Calculations on HfPtSe3Te [C2/m] with LDA yield an average DOS within approximately ±0.4 eV of the Fermi level of 0.264 states/eV per atom.